When the Si(Ge)-F(O) associate in rutile GeO₂ (P4₂/mnm, No. 136) (charge state +1) is calculated with DFT (r2SCAN), the Bader charge of O (one atom 3.5 Å from the defect's centre) is -1.27 e and the Bader charge of O (mean over 2 atoms 4.6 Å from the defect's centre) is -1.29 e. When a single Cu adatom on two layers of pseudomorphic Au on Ru(0001) is calculated with transition-state theory on RPBE with r²SCAN+rVV10's prefactor (remark: not checked against measurements; the adatom is metastable, as it's lower once it enters or rearranges the surface; the added element's arrangement is assumed), the rate per path of hopping in the easiest direction (400 °C) is 1.1e+11 s⁻¹. When randomly distributed Co vacancies in Co₂Si (cobalt silicide) (Pnma, No. 62) (defect site fraction 3.1/100 overall, 5% on Co sites, spin-polarized with FM initial guess) is calculated with DFT (PBEsol) (remark: any ferromagnetism of this host is weak, and may not be real), the mean size of an atom's magnetic moment is 0.12 μB and the largest size of an atom's magnetic moment is 0.49 μB. When gaseous GeO(OH)2 (name: dihydroxooxogermanium) is calculated with binary-encounter-Bethe (BEB) theory on G0W0 levels//ωB97X-D3(BJ) (remark: not checked against measurements), the total electron-impact ionization cross section at 12 eV is 0.137 Å², the total electron-impact ionization cross section at 15 eV is 0.815 Å², the total electron-impact ionization cross section at 20 eV is 2.48 Å², the total electron-impact ionization cross section at 30 eV is 5.08 Å², the total electron-impact ionization cross section at 50 eV is 7.57 Å² and the total electron-impact ionization cross section at 70 eV is 8.36 Å². When a freestanding [100]-oriented nanowire, 2.53 nm in diameter, of Al₃Sc intermetallic (Pm3̄m, No. 221) (120 atoms per unit cell, composition Al₉₀Sc₃₀) is calculated with PBEsol on rescaled r²SCAN geometries (remark: this method missed its lab check on elements' work functions), the work function is 3.88 eV. When the breakup of surface-bound SiH₂I into an adsorbed SiHI fragment and one hydrogen adatom on the scandium/silicon-terminated (010) face of ScSi (c the shortest axis, b the longest) is calculated with harmonic transition-state theory on optB88-vdW//rev-vdW-DF2 (remark: the same calculation in rev-vdW-DF2 missed its lab check on barriers; a bond is so stretched that an adsorbate may be little more than its pieces; the barrier may be far too high, as the path may not begin at the reactant's lowest pose; only an estimate, as no saddle converged; a reactant or product has no intact minimum), the log10 of the forward rate constant in s⁻¹ (200 °C) is 10.2, the log10 of the forward rate constant in s⁻¹ (300 °C) is 10.7 and the log10 of the forward rate constant in s⁻¹ (400 °C) is 11.1. We ran r²SCAN+rVV10 on the reaction Si-H + NH3 → Si-NH2 + H2 of one molecule with one Si-H bond in Si-rich hydrogenated amorphous silicon nitride (a-SiN:H, 13 at.% H, Si₅₂N₅₆H₁₆ supercell) (at one 1.49 Å bond picked as typical, with the attacked Si bonded to 1 H, 2 N and 1 Si, and the leaving H to 1 Si, in the product) (remark: the glass is a bond-switching model) and found that its distance from the attacked Si to the molecule's N is 1.71 Å. We ran PBEsol ΔSCF on r²SCAN+rVV10 geometries on an O atom (in C5HF6O2; bonded to C, and to Hf of the surface) of reacted hexafluoroacetylacetone (enol) (split into C5HF6O2 (on Hf) and H (on O)) on hydroxylated monoclinic HfO2(001), with 7.6 bridging OH per nm² (coverage 0.95 per nm²) (remark: its lab check passed, but had no case like this; other products may be lower) and found that its core-level O 1s binding energy (from the vacuum level of the adsorbate-free surface, calibrated to one measured line) is 537.04 eV and its core-level O 1s binding-energy shift (relative to the substrate's own line) is 1.64 eV. We ran ωB97M-V/SMD//B3LYP-D4 with no outer waters on the monoanion [Ag(C₂H₂N₃)₂]⁻ in water solution (linear, singlet, ligand bound by 2 ring N; ligand, in any protonation state: 1,2,4-triazole) and found that its HOMO energy is -9.190 eV, its LUMO energy (may be a diffuse state) is 1.117 eV, its continuum solvation energy is -216.7 kJ/mol and its dipole moment (about the center of mass) is 1.95 D. When an O atom (bonded to 2 Ga and 1 Zn; 3.98 Å from the defect) at interstitial H (charge -1; as H on metal; nearest metals Zn at 1.7 Å, Zn at 1.8 Å, Zn at 2.9 Å, Zn at 3.0 Å and Ga at 3.1 Å) in amorphous Ga-Zn-O with Ga:Zn = 1:5 is calculated with HSE06 on r²SCAN geometries (remark: such values missed their lab check; a learned potential made the glass; usually not the lowest form at this charge), the quadrupole coupling C_Q of ¹⁷O is 5.20 MHz. We ran DD-PBE0 on HSE06 geometries on Pt(Al) in wurtzite AlN (charge +2, spin 1/2, about Cs symmetry, nucleus: Pt with 4 N at 1.97 to 2.03 Å, part of the defect and with the most spin) and found that its net spin on the atom (in its Voronoi cell) is 0.405 electrons. When one Hf atom on substrate-free monolayer 1H-WSe₂ with a W-centred vacancy including three of its first-shell Se atoms (cut from the top face) (at the site where it settles coming from above, 77 atoms per repeat unit of the sheet) is calculated with r²SCAN+rVV10, the highest filled level relative to the vacuum (on the atom's side) is -5.38 eV and the lowest empty level relative to the vacuum (on the atom's side) is -5.15 eV.